DFT results

MoOI2* → MoI2* + O* on Mo(110) was studied in rev-vdW-DF2 (remark: the saddle has no imaginary mode on a rigid slab), where its TS Mo···O distance (bond cleavage) equals 2.88 angstrom, its net adsorbate charge at the transition state from Bader analysis equals -1.69 e and its zero-point energy correction to the forward activation energy equals -0.01 eV.
Within rev-vdW-DF2, the reaction Mo(OH)* + H* → Mo* + H2O* on Mo/Si-terminated tetragonal MoSi2(110) (remark: the saddle is only one stage's, and another may be higher; DFT didn't follow the whole path) is found to have a TS Mo···O distance (bond cleavage) of 2.09 angstrom, a length of the forming O-H bond in the transition state of 1.38 angstrom, a transition-state imaginary-mode wavenumber with immobile slab atoms, sign dropped of 1314 cm^-1, a net adsorbate charge at the transition state from Bader analysis of -0.22 e and a zero-point energy correction to the forward activation energy of -0.04 eV.